{"formula": "reaction Ru(C6H6)(chd)* → Ru(C6H6)* + chd* on Ru(10-15) precovered with 11.8 H per nm²", "case": "1.69 nm² cell, chd: 1,3-cyclohexadiene", "xc": "harmonic transition-state theory on rev-vdW-DF2", "remark": "this method missed its lab check on clean surfaces' barriers; an adsorbate's ring lies on the surface, and has nearly left its metal; DFT didn't follow the whole path; may be too fast, as any rise to the separated fragments isn't counted", "200 °C forward rate constant, log10(k/s⁻¹)": 8.9, "300 °C forward rate constant, log10(k/s⁻¹)": 9.8, "400 °C forward rate constant, log10(k/s⁻¹)": 10.4}
{"formula": "reaction RhO(MeCp)* → Rh(MeCp)* + O* on Rh(100)", "xc": "harmonic transition-state theory on optB88-vdW//rev-vdW-DF2", "remark": "the same calculation in rev-vdW-DF2 missed its lab check on barriers; a bond is so stretched that an adsorbate may be little more than its pieces", "200 °C forward rate constant, log10(k/s⁻¹)": 9.0, "300 °C forward rate constant, log10(k/s⁻¹)": 9.6, "400 °C forward rate constant, log10(k/s⁻¹)": 10.0}
{"formula": "reaction Ir(acac)(CO)2* → Ir(CH3C(O)CHC(CH2)O)(CO)2* + H* on Ir(100)", "case": "acac: acetylacetonate", "xc": "harmonic transition-state theory on optB88-vdW//rev-vdW-DF2", "remark": "the same calculation in rev-vdW-DF2 missed its lab check on barriers; it probably has a faster way to split", "200 °C forward rate constant, log10(k/s⁻¹)": 6.6, "300 °C forward rate constant, log10(k/s⁻¹)": 7.7, "400 °C forward rate constant, log10(k/s⁻¹)": 8.5, "log10(k_rev/s⁻¹) at 300 °C, per site at unit coverages": 0.3, "log10 of the reactive sticking probability at 300 °C": 0.0}
{"formula": "reaction Mo(N(CH3)2)4* → Mo(N(CH3)2)3* + N(CH3)2* on Mo(321) precovered with 5.4 CH3 per nm²", "case": "surface cell area 1.67 nm²", "xc": "harmonic transition-state theory on r2SCAN+rVV10//rev-vdW-DF2", "remark": "the same calculation in rev-vdW-DF2 missed its lab check on clean surfaces' barriers; the layer rearranges into a higher form than its reference, and a lower one may exist; the search may have missed a lower arrangement of the layer; may be too fast, as any rise to the separated fragments isn't counted", "200 °C forward rate constant, log10(k/s⁻¹)": 11.9, "300 °C forward rate constant, log10(k/s⁻¹)": 12.0, "400 °C forward rate constant, log10(k/s⁻¹)": 12.2, "log10(reaction probability per collision from the gas) at 300 °C, site blocking by the layer ignored": 0.0}